Calculated properties

crystal; theory; remark; E_exch, barrier for swapping with a top-layer atom [eV]
single adatom of Ru on Cu(111) with one quarter of its top-layer sites taken by Ti; RPBE; "not checked against measurements; the added element's arrangement is assumed"; 0.513